Simulation summary

Ca$_{2}$VO$_{7}$As (#8); r2SCAN (remark: signs depend on the cell's orientation); SHG tensor component d$_{11}$ 7.50 pm/V; SHG tensor component d$_{31}$ -2.40 pm/V; SHG tensor component d$_{32}$ 0.48 pm/V; SHG tensor component d$_{33}$ -0.32 pm/V; SHG tensor component d$_{12}$ -0.09 pm/V; SHG tensor component d$_{13}$ 0.04 pm/V